First-principles data

RPBE//rev-vdW-DF2 run on BH3* decomposition to BH2* and H* on the (321) face of molybdenum carrying 1.8 acetylacetonate groups per square nanometer, 1.67 nm² cell, acac: acetylacetonate (remark: the layer has a lower arrangement that the search missed; any barrier to entering the layer is left out) finished: apparent activation energy relative to the gas-phase reactant = -2.35 eV
r2SCAN+rVV10//rev-vdW-DF2 run on H2O* dissociation to OH* and H* on the Ru(10-15) surface with 1.8 preadsorbed EtCp ligands per nm², in-plane cell area 1.69 nm² (remark: the same calculation in rev-vdW-DF2 missed its lab check on clean surfaces' barriers; any barrier to entering the layer is left out) finished: apparent activation energy relative to the gas-phase reactant = -0.20 eV
RPBE//rev-vdW-DF2 run on elementary step BH2OC(CF3)(CHC(CF3)(O))* → BHOC(CF3)(CHC(CF3)(O))* + H* over the Ir(211) slab (remark: the barrier may be far too high, as the path may not begin at the reactant's lowest pose) finished: apparent activation energy relative to the gas-phase reactant = -0.28 eV
RPBE//rev-vdW-DF2 run on reaction Rh(acac)(cod)* → Rh(CH3C(O)CHC(CH2)O)(cod)* + H* on Rh(211) precovered with 1.1 acac per nm², 1.78 nm² cell, acac: acetylacetonate, cod: 1,5-cyclooctadiene finished: apparent activation energy relative to the gas-phase reactant = 0.86 eV